Formula; System; Method; Remark; O 1s core-electron binding energy (CEBE) from the adsorbate-free substrate's vacuum level on a scale anchored to one measured line [eV]; O 1s binding energy shift relative to the substrate peak [eV]
α-cristobalite SiO2(101) surface with 4.9 single silanol groups per nm²; "surface O atom (bonded to H and Si, and to Hf of the adsorbate; level with the adsorbate-free surface's top heavy atom) beside the adsorbed product of the step O-Hf(OiPr)3* + H2O → O-Hf(OH)(OiPr)2* + iPrOH (earlier: Hf(OiPr)4 monomer binds at O-H and loses OiPr as iPrOH), coverage 0.61 per nm²"; HSE06 ΔSCF on r²SCAN+rVV10 geometries; "its lab check passed, but had no case like this; the product may have lower forms"; 539.43; 1.48
hydroxylated α-Al2O3(0001) surface with 15.3 bridging OH groups per nm²; "surface O atom (bonded to H and 2 Al, and to Al of the adsorbate; donating 2 H bonds to O; 0.1 Å above the adsorbate-free surface's top heavy atom) beside the adsorbed product of the step O-AlMe2* + H2O → O-AlMe(OH)* + CH4 (earlier: AlMe3 monomer binds at O-H and loses Me as CH4), coverage 0.73 per nm²"; HSE06 ΔSCF on r²SCAN+rVV10 geometries; "its lab check passed, but had no case like this; the product may have lower forms"; 536.14; 1.98
hydroxylated (-111) face of monoclinic-phase HfO2 bearing 2.3 terminal and 2.3 bridging OH groups per square nanometer; O atom (bonded to C, and to Hf of the surface) of intact adsorbed hexafluoroacetylacetone (enol), coverage 0.76 per nm²; PBEsol ΔSCF on r²SCAN+rVV10 geometries; "its lab check passed, but had no case like this; at best metastable, as a reacted form is lower; a bond of the surface opens"; 536.83; 1.48